{"compound": "CaFeGe₂O₆", "space_group": "No. 15", "method": "r2SCAN+U", "mean electron effective mass [m_e]": 0.41}